Computed values

Within DFT (LDA), Co2SiO4 [Fd-3m] (+1.5% biaxial strain in the (001) plane) is found to have a DOS spin polarization near EF of -99.76 % and a largest atomic spin magnetic moment of 2.600 μ_B. Measurements on unstrained Co2SiO4 (Pnma) find an ordered moment of 3.87 μB (single crystal, for Co, Co1 site (4a), neutron diffraction).